First-principles data

According to r²SCAN+rVV10, GaHg$_{2}$AgSe$_{4}$ (I-42m, #121) (remark: the crystal is unstable) has an energy given off on taking up O2 of 4.91 eV per molecule.
At the r²SCAN+rVV10 level, NbCuF$_{6}$ (R-3, #148) shows a magnetic moment of 0.0 μB per atom.
According to r2SCAN, thallium hexafluoroaluminate (R-3, #148) has a magnetic moment of 0.0 μB per atom.
At the HSE06 level, HPOI$_{3}$AsF$_{6}$ (Pnma, #62) shows a computed least direct gap of 3.29 eV.